First-principles data

crystal; space group; case; functional; result
HfZrO4; P-4m2, No. 115; biaxially strained by -1% in the (001) plane; MACE-MPA-0 (machine-learned potential); atomic volume 11.4 Å^3/atom
Sc3GaN4; Pm-3m, No. 221; in the Sc3InN4 lattice; PET-OMAD-S (machine-learned potential); B0 156 GPa